Compound  System  Theory  Remark  Core-level Si 2p3/2 binding-energy shift (relative to Si bonded to H and 3 N in gaseous SiH(NMe2)3) [eV]
(101) surface of α-cristobalite SiO2 with a single-silanol density of 4.9 nm⁻²  Si atom (in C4H12N2Si; bonded to 2 N, and to O of the surface) of the adsorbed product of the step O-SiH(NMe2)2* + H → O-Si(NMe2)2* + H2 (earlier: SiH(NMe2)3 binds at O-H and loses NMe2 as HNMe2), adsorbed at an areal density of 0.61/nm²  PBEsol ΔSCF on r2SCAN+rVV10 geometries  not checked against measurements; the product may have lower forms  0.73